Simulation summary

## Σ5(310) GB in Cu with interstitial S at site 1
r2SCAN results
ΔE_seg per defect: -0.735 eV
EGB: 0.386 J/m2
grain boundary excess volume: 0.894 Å
RA: 0.9166 fΩ m²